Q: What does SOGGA give for a (101)-oriented Cu9Ag surface (#83) (12.2 Å film) (remark: doubtful: it includes the strain energy of another functional's geometry)?
A: The E_surf is 2.0 J/m².

Task: estimate the vdW-DF2 result for a (10-10)-oriented Al3Ga2CuY3 surface (#189) (17.9 Å film) (remark: doubtful: it includes the strain energy of another functional's geometry).
Answer: E_surf 0.9 J/m²

Task: estimate the rVV10 result for a (110)-oriented RuTaHf2 surface (#123) (11.3 Å film) (remark: doubtful: it includes the strain energy of another functional's geometry).
Answer: E_surf 2.2 J/m²

Q: What does HSE06 hybrid DFT give for a (010)-oriented η-Sn4Au surface (#68) (5.9 Å film) (remark: doubtful: it includes the strain energy of another functional's geometry)?
A: The E_surf is 0.4 J/m².

Task: estimate the PET-MAD-S 1.6 (machine-learned potential) result for the (100) surface of PbTe2 (I4/mcm) (10.3 Å film).
Answer: E_surf 0.3 J/m²

Q: What does DFT-LDA give for a (110)-oriented Bi2Ge2O7 surface (#12) (11.3 Å film) (remark: doubtful: it includes the strain energy of another functional's geometry)?
A: The E_surf is 0.7 J/m².

Task: estimate the HSE06 hybrid DFT result for a (11-20)-oriented ZnCu2PdY4 surface (#166) (7.3 Å film) (remark: doubtful: it includes the strain energy of another functional's geometry).
Answer: E_surf 1.2 J/m²

Q: What does r2SCAN meta-GGA give for the (010) surface of BiSb3Te6 (P21/m) (8.5 Å film) (remark: doubtful: it includes the strain energy of another functional's geometry)?
A: The E_surf is 0.2 J/m².

Task: estimate the optPBE-vdW result for a (110)-oriented V5Sb4 surface (#87) (13.8 Å film) (remark: doubtful: it includes the strain energy of another functional's geometry).
Answer: E_surf 0.6 J/m²

Task: estimate the DFT (PBEsol) result for a (11-20)-oriented TlYSeTe surface (#187) (8.4 Å film).
Answer: E_surf 0.5 J/m²

Q: What does HSE06 hybrid DFT give for a (100)-oriented Ir2Si surface (#62) (5.3 Å film) (remark: doubtful: it includes the strain energy of another functional's geometry)?
A: The E_surf is 2.6 J/m².

Q: What does HSE06 hybrid DFT give for a (100)-oriented Pd3Ca2Sb2 surface (#12) (9.9 Å film) (remark: doubtful: it includes the strain energy of another functional's geometry)?
A: The E_surf is 0.7 J/m².

Q: What does DFT-LDA give for a (100)-oriented SnPt2MgSr surface (#119) (8.7 Å film) (remark: doubtful: it includes the strain energy of another functional's geometry)?
A: The E_surf is 1.1 J/m².

Task: estimate the PET-OMat-S (machine-learned potential) result for a (10-10)-oriented Fe3VTa2 surface (#194) (12.6 Å film).
Answer: E_surf 2.9 J/m²

Task: estimate the r2SCAN+rVV10 result for a (110)-oriented GaCoMo surface (#107) (13.7 Å film) (remark: doubtful: it includes the strain energy of another functional's geometry).
Answer: E_surf 2.4 J/m²

Task: estimate the r2SCAN+SOC result for a (10-10)-oriented β2-ThNa2F6 surface (10.4 Å film) (remark: doubtful: it includes the strain energy of another functional's geometry).
Answer: E_surf 0.3 J/m²

Task: estimate the r2SCAN meta-GGA result for a (100)-oriented Ga2AuIrLa surface (#129) (8.6 Å film).
Answer: E_surf 1.1 J/m²

Q: What does HSE06 hybrid DFT give for a (010)-oriented Sc6SeS5 surface (#12) (16.5 Å film) (remark: doubtful: it includes the strain energy of another functional's geometry)?
A: The E_surf is 1.0 J/m².

Task: estimate the PET-OMat-S (machine-learned potential) result for the (110) surface of Sc3Rh2Ag (P4/mmm) (9.0 Å film).
Answer: E_surf 1.2 J/m²

Task: estimate the HSE06 hybrid DFT result for a (10-10)-oriented GaIrSc surface (#189) (12.1 Å film) (remark: doubtful: it includes the strain energy of another functional's geometry).
Answer: E_surf 1.7 J/m²

Task: estimate the r2SCAN meta-GGA result for the (010) surface of Ba2ZnSn (P21/m) (14.4 Å film).
Answer: E_surf 0.6 J/m²

Experimentally, CaCO3 (R-3c) has a surface energy of 0.23 J/m² (experimental).
Q: What does MACE-MPA-0 (machine-learned potential) give for a (001)-oriented CaCO3 surface (#2) (12.5 Å film)?
A: The E_surf is 0.4 J/m².

Q: What does HSE12 give for the (100) surface of TaCo4Al3 (I4/mmm) (8.2 Å film) (remark: doubtful: it includes the strain energy of another functional's geometry)?
A: The E_surf is 2.0 J/m².

Q: What does DFT (PBEsol) give for a (0001)-oriented RhBa3C3N3 surface (#176) (11.5 Å film)?
A: The E_surf is 0.5 J/m².

Q: What does r2SCAN meta-GGA give for a (100)-oriented MgCaSi2P4 surface (#82) (15.8 Å film) (remark: doubtful: it includes the strain energy of another functional's geometry)?
A: The E_surf is 0.9 J/m².

Q: What does EAM (force field) give for a (11-20)-oriented CuPd2Mg6 surface (#164) (6.9 Å film)?
A: The E_surf is 0.6 J/m².

Task: estimate the DFT-LDA result for the (110) surface of CrN (I4/m) (15.9 Å film) (remark: doubtful: it includes the strain energy of another functional's geometry).
Answer: E_surf 1.6 J/m²

Q: What does rSCAN give for the (110) surface of Zn2ZrF8 (C2/m) (11.2 Å film) (remark: doubtful: it includes the strain energy of another functional's geometry)?
A: The E_surf is 0.9 J/m².

Q: What does r2SCAN+SOC give for a (100)-oriented InPtRh2 surface (#139) (8.0 Å film) (remark: doubtful: it includes the strain energy of another functional's geometry)?
A: The E_surf is 1.8 J/m².

Task: estimate the SevenNet-0 (machine-learned potential) result for the (10-10) surface of YCoGa (P-62m) (6.0 Å film).
Answer: E_surf 1.3 J/m²

Task: estimate the vdW-DF-cx result for a (001)-oriented Ni8ScP2 surface (#12) (13.4 Å film) (remark: doubtful: it includes the strain energy of another functional's geometry).
Answer: E_surf 2.5 J/m²

Q: What does DFT (PBEsol) give for a (11-20)-oriented In2AuNiPd surface (#156) (6.6 Å film)?
A: The E_surf is 1.0 J/m².